[DFT-r2SCAN] trigonal Fe₂Co₂PtNi in P3̄m1: magnetization M = 1.75 μB/atom
[DFT-r2SCAN] PtNi8 in I4/mmm, (100) surface, 7.5 Å film: magnetization M = 0.73 μB/atom
[DFT-r2SCAN] tetragonal LaCo₂SiP in I4mm: magnetization M = 0.32 μB/atom
[DFT-PBEsol] tetragonal MnPdNiGa in I4̄m2, (100)-oriented surface, 9.5 Å film: magnetization M = 1.04 μB/atom
[DFT-PBEsol] Gd3ScCu16Ga4 in P-43m: magnetization M = 0.88 μB/atom
[DFT (LDA)] monoclinic Rb₂IrO₂F₄ in C2/m, (110)-oriented surface, 20.7 Å film: magnetization M = 0.11 μB/atom
[SOGGA] tetragonal PtNi₃ in I4/mmm, (100)-oriented surface, 9.0 Å film: magnetization M = 0.65 μB/atom
[AM05] cubic TaMn₄Cd in F4̄3m: magnetization M = 0.32 μB/atom
[optPBE-vdW] MnV2S6 in C2/m, sheet, 1 layer (remark: doubtful): magnetization M = 0.11 μB/atom
[HISS] monoclinic Sc₂V₂O₇ in C2/m, (010)-oriented surface, 8.9 Å film: magnetization M = 0.18 μB/atom
[DFT-PBEsol] rhombohedral Co₄ZnSi₃ in R3: magnetization M = 0.20 μB/atom
[DFT-PBEsol] orthorhombic Co₄Ni₃ in Immm, (110)-oriented surface, 6.0 Å film: magnetization M = 1.28 μB/atom
[HISS] rhombohedral NiGeO₃ in R3̄, (0001)-oriented surface, 4.5 Å film: magnetization M = 0.40 μB/atom
[DFT-r2SCAN] VIr2TeSe5 in Cm: magnetization M = 0.23 μB/atom
[DFT-HSE06] cubic Ba₂PoMnO₆ in Fm3̄m (remark: not the ground state): magnetization M = 0.30 μB/atom
[DFT-PBEsol] Sr8Ir4Co3Pt in R3m: magnetization M = 0.29 μB/atom
[optPBE-vdW] tetragonal RhPd₄Ni₄ in I4/mmm: magnetization M = 0.58 μB/atom
[DFT-HSE06] tetragonal NpPd₂Si₂ in I4/mmm (remark: not the ground state): magnetization M = 0.85 μB/atom
[DFT-r2SCAN] orthorhombic V₂TiMoO₈ in Immm, (001)-oriented surface, 9.8 Å film (remark: doubtful: the cell may not be fully relaxed): magnetization M = 0.32 μB/atom
[DFT-r2SCAN] cubic SrMoF₆ in Fm3̄m: magnetization M = 0.25 μB/atom
[vdW-DF2] orthorhombic Rb₂Co₂NiS₄ in Fmmm, (110)-oriented surface, 7.3 Å film: magnetization M = 0.37 μB/atom
[DFT-HSE06] tetragonal CeCuOS in P4/nmm, (100)-oriented surface, 3.8 Å film: magnetization M = 0.25 μB/atom
[DFT-PBEsol] hexagonal VFeSb in P6₃/mmc, (112̄0)-oriented surface, 8.7 Å film (remark: doubtful): magnetization M = 0.06 μB/atom
[DFT-PBEsol] MnIr4 in I4/m, (001) surface, 5.7 Å film (remark: not the ground state): magnetization M = 0.46 μB/atom